Computed values

With r²SCAN, we obtain for an O atom (neighbours Ga at 1.82 Å (which has 3 O), In at 2.12 Å (5 O), In at 2.43 Å (6 O); 3.49 Å from the defect) at an O vacancy holding one H (charge 0; as H on metal; the missing O was bonded to 2 In, 1 Ga and 1 Zn; nearest metals Zn at 1.9 Å, Ga at 1.9 Å, In at 2.0 Å, In at 2.4 Å and Zn at 3.2 Å) in melt-quenched amorphous InGaZnO4 (quench rate 3 K/ps) (remark: not checked against measurements; a learned potential made the glass; it may ionize in a larger cell; this form is never the stable one in HSE06) an oxygen-17 isotropic hyperfine coupling (HFC) of -44.2 MHz, a principal ¹⁷O hyperfine coupling constant of smallest magnitude of -27.9 MHz, an intermediate-magnitude principal component of the oxygen-17 hyperfine interaction of -28.8 MHz and a principal ¹⁷O HFCC (largest in magnitude) of -75.9 MHz.